First-principles data

rev-vdW-DF2 run on Si (001) (2×1 phase, H-capped elsewhere), band of the antisymmetric deformation of SiH3 bonded to C (2 modes per cell) at the reacting site after the step Si2H6(g) → SiH3* + SiH3* (at the two atoms of one dimer (bare Si and bare C)), slab model with a cell area of 2.4 nm² (remark: not checked against measurements; the product may have lower forms) finished: per-cell infrared absorption intensity for light polarized normal to the surface = 11 km/mol